Computed values

crystal  case  method  remark  result
reaction Ir(CH2CHCHCH2)(Cp)* → Ir(Cp)* + CH2CHCHCH2* on Ir(111) precovered with 7.4 O per nm²  1.61 nm² of surface per periodic cell  harmonic transition-state theory on optB88-vdW//rev-vdW-DF2  the same calculation in rev-vdW-DF2 missed its lab check on clean surfaces' barriers; DFT didn't follow the whole path; may be too fast, as any rise to the separated fragments isn't counted  decadic logarithm of the forward rate coefficient in s⁻¹ at 200 °C 5.1; decadic logarithm of the forward rate coefficient in s⁻¹ at 300 °C 6.6; decadic logarithm of the forward rate coefficient in s⁻¹ at 400 °C 7.7; log10 of the reactive sticking coefficient at 300 °C, neglecting site blocking by the layer -1.0
near-interface Si vacancy in Si<sub>3</sub>N<sub>4</sub>/Si(111)  3.7 Å on the Si side of interface 1, site bonded to 4 Si atoms  HISS  one site in one model; the defect moves or rebonds away from this site; the same calculation in HSE06 missed its lab check  effective electron correlation energy, U_eff, of the defect in charge state +1 -0.85 eV; effective electron correlation energy, U_eff, of the defect in charge state 0 1.66 eV; effective electron correlation energy, U_eff, of the defect in charge state -1 0.65 eV
a bilayer of GaSe-type Ga2SeTe (Te-Ga-Ga-Se from the bottom) on SnSe2 in AbC AccA stacking  sites lettered from the bottom, anions in capitals, strained to a common lattice  rev-vdW-DF2  not checked against measurements; rough, as the gap is nearly or fully closed  vacuum-aligned VBM (upper-side vacuum) -5.438 eV; E<sub>C</sub> − E<sub>vac</sub>,top -5.438 eV
reaction Cu(hfac)(cod)* → Cu(cod)* + hfac* on Al-terminated θ-CuAl2(001) precovered with 3.8 CH3 per nm²  1.83 nm² cell, cod: 1,5-cyclooctadiene, hfac: hexafluoroacetylacetonate  optB88-vdW//rev-vdW-DF2  the same calculation in rev-vdW-DF2 missed its lab check on clean surfaces' barriers; the surface itself rearranges; the search may have missed a lower arrangement of the layer  transition-state energy referenced to the vapor-phase reactant -3.44 eV